crystal; symmetry; method; ω_max(Γ) of the simulation cell [cm^-1]; mixing energy relative to NbAl3 and NbCo3 in the I4/mmm structure [meV/atom]
Nb2AlCo5; C222; MACE-MPA-0 (machine-learned potential); 325.2; -26.09